compound & symmetry & system & theory & volume per atom [Å³ per atom] \\
\hline
Ti$_7$InN$_2$ & Fm-3m & - & SevenNet-0 (machine-learned potential) & 14.8 \\
ordered ZrTaSi$_{0.5}$Ge$_{0.5}$ & Imma & +1% biaxial strain parallel to (001) & r²SCAN+SOC & 18.7 \\